Simulation summary

Formula; Case; Functional; Remark; Result
CF on an amorphous Al2O3 film surface with [OH] = 7.2 nm⁻²; coverage 0.90 per nm², intact; r2SCAN+rVV10; "not checked against measurements; one small patch, and a learned potential made the glass; the surface is metastable, as it has a lower form; at best metastable, as a reacted form is lower in r2SCAN+rVV10; a bond of the surface opens"; energy of adsorption, negative when adsorption is favorable -1.69 eV
ClF3 adsorbed on dried amorphous SiO2, with strained, exposed Si and 1.4 free OH per nm²; coverage 0.69 per nm², intact; r2SCAN+rVV10; "this method missed its lab check; one small patch, and a learned potential made the glass; the surface is metastable, as it has a lower form; at best metastable, as a reacted form is lower in r2SCAN+rVV10"; energy of adsorption, negative when adsorption is favorable -0.67 eV
atomic O adsorbed on chlorinated monoclinic HfO2(-111), with 2.3 terminal Cl and 6.9 bridging Cl per nm²; coverage 0.76 per nm²; r2SCAN+rVV10; "not checked against measurements; a bond of the surface opens"; "energy of adsorption, negative when adsorption is favorable -4.39 eV; adsorption energy relative to ½ O2 -1.55 eV"
Ru(C2H5)Cp(CO)2 adsorbed on Ru(0001) precovered with 1.3 (Cp) per nm²; 1.59 nm² cell; rev-vdW-DF2; this method missed its lab check on clean surfaces; "Ead (negative = bound) -2.74 eV; ΔΔE_ads vs. clean surface (positive = weaker binding) 0.07 eV"
H2O_ads on platinum (111); -; RPBE//rev-vdW-DF2; the same calculation in rev-vdW-DF2 missed its lab check; Ead (negative = bound) 0.01 eV
CF2 on the bare (010) surface of orthorhombic NiSi (Pnma, b the shortest lattice parameter); coverage 0.89 per nm², intact; rev-vdW-DF2; "not checked against measurements; the thin slab distorts; the surface is metastable, as it has a lower form; at best metastable, as a reacted form is lower in r2SCAN+rVV10; a bond of the surface opens"; energy of adsorption, negative when adsorption is favorable -2.60 eV
Rh(EtCp)(chd) adsorbed on Rh(211); chd: 1,3-cyclohexadiene; r2SCAN+rVV10//rev-vdW-DF2; "the same calculation in rev-vdW-DF2 missed its lab check; the slab's lower magnetic state isn't used"; "Ead (negative = bound) -4.24 eV; E_f [reference phases: Rh(s), CH4(g), H2(g)] 11.16 eV"
AlCl3 adsorbed on a β-Si3N4(0001) surface terminated with 6.0 NH2 nm⁻² and 6.0 NH nm⁻²; coverage 0.67 per nm², intact; HSE06-D3//r2SCAN+rVV10; "not checked against measurements; counts from the monomer, though the vapour can be largely dimers"; energy of adsorption, negative when adsorption is favorable -2.56 eV